compound; system; functional; remark; result
rock-salt phase of AlN containing 6.25 at.% Zn (cation basis) with a compensating N-site vacancy fraction of 2.08%; unstressed, disorder represented by a single Al45Zn3N47 quasirandom cell; DFT (LDA); the same calculation in HSE06 missed its lab check; calculated energy gap (counting any defect levels) 0.86 eV
Σ5 (210)[001] symmetric tilt grain boundary in rock-salt ZrN; -; PBEsol + Landauer transport; the same calculation in r2SCAN missed its lab check on pure metals' clean boundaries; "area-normalized resistance 1.46 fΩ m²; ⟨R⟩, average electron reflection probability 61.9 %; specific Landauer conductance (per unit area) 0.4224 ×10¹⁵ S/m²"
reaction in which solvent water hydrolyzes the Zr–N bond of a Zr(OH)3-NHZr(OH)3 cluster mimicking an oxidized zirconium nitride surface; hydrolysis in pure water, 3 additional explicit water molecules; ωB97M-V/C-PCM//B3LYP-D4; "this method missed its lab check; rough, as its top isn't a saddle; the metal has fewer neighbors than in many solids, so may react far more easily than its film; the metal may hold too few waters; ωB97M-V's barriers on metals are below measured ones; forms with a further bridge, which can be much lower, were left out"; "effective activation Gibbs energy at 25 °C (maximum rise above the lowest preceding minimum, reactants included) 41.3 kJ mol⁻¹; log10 k (Eyring, per bond, k in s⁻¹, 25 °C, pure water) 5.6"
T-phase (P42/nmc) ZrO2 (001) film with 6 layers of metal ions and vacuum on both sides; indexed in a 3.6 × 3.6 × 5.2 Å basis, double-sided HCl adsorption, 2 per side per 26 Å² cell; one-shot HSE06 on r²SCAN+rVV10 orbitals and geometries; "not checked against measurements; sensitive to the arrangement of H"; ionisation energy minus that of the adsorbate-free film (taken from the bulk valence band edge, mean of both sides) 1.11 eV
a-InGaZnO4 at a low density of 5.24 g/cm³; "O atom (bonded to 2 Ga and 1 Zn; 2.96 Å from the defect) at an O vacancy holding one H (charge -1; as H on metal; the missing O was bonded to 1 In, 1 Ga and 1 Zn; nearest metals Zn at 1.6 Å, Ga at 2.1 Å, In at 2.7 Å, In at 3.6 Å and In at 3.7 Å)"; DFT-r2SCAN; "not checked against measurements; a learned potential made the glass; metals trap two of the electrons, and in HSE06 such forms are almost never as stable as charge +1; includes a lasting rearrangement of the glass; without the cell's charged background, about 0.2 eV higher per unit of positive charge; with the core hole its sign may differ"; "O 1s BE shift (initial state only) vs. mean O BE of the defect-free film 0.50 eV; initial-state contribution to the O 1s binding energy shift, referenced to the same atom with no defect present 0.09 eV"
zinc blende AlN with Mg on 4.17% of the cation sites and O on 4.17% of the anion sites; stress-free, one quasi-random Al46Mg2N46O2 cell; r²SCAN+rVV10; not checked against measurements; relative energy with respect to the wurtzite phase 50.5 meV per formula unit
CH3CHCH2* → CH2CHCH2* + H* step on the Ni-terminated δ-Ni2Si(100) slab (axes b < a < c); -; rev-vdW-DF2; -; "carbon-hydrogen distance in the activated complex (bond being broken) 1.58 Å; modulus of the imaginary harmonic frequency of the transition structure on a rigid slab 887 cm-1; net charge on the adsorbate at the saddle point (Bader partitioning) -0.19 e; zero-point energy correction to the forward activation energy -0.16 eV"
O out-diffusion at Si-terminated NiSi2(111); initial state: most stable subsurface site down to 2.58 Å, final state: most stable surface site, 2.0 O atoms nm⁻²; BEEF-vdW + harmonic transition-state theory on rescaled rev-vdW-DF2 geometries and vibrations; not checked against measurements; "common logarithm of the first-order rate constant (s⁻¹) at 200 °C 2.9; common logarithm of the first-order rate constant (s⁻¹) at 300 °C 4.7; common logarithm of the first-order rate constant (s⁻¹) at 400 °C 5.9"